First-principles data

With rev-vdW-DF2, we obtain for the band of the bend of CH bonded to two C and Rh (the 2nd highest in wavenumber of 6 such; one mode per cell) at the reacting site before the step C5H5* + H* → CpH (earlier: CpH dissociates at a bond to H) on clean Rh(111) surface (cell area 1.0 nm²) (remark: such values missed their lab check in r2SCAN+rVV10) a harmonic wavenumber of 1216 cm⁻¹.

With GGA-PBEsol, we obtain for the band of the O-H stretch of hydrogen-bonded OH bonded to Si (the higher in wavenumber of 2 such; 2 modes per cell) at the reacting site after the step O-H* + Hf(NMe2)4 → O-Hf(NMe2)3* + HNMe2 on (0001) surface of β-Si<sub>3</sub>N<sub>4</sub> bearing 6.0 OH and 6.0 NH per square nanometer (cell area 1.5 nm²) (remark: not checked against measurements; the product may have lower forms; rough, from few k-points) an integrated IR absorption intensity per cell, summed over both in-plane polarisations of 3800 km/mol.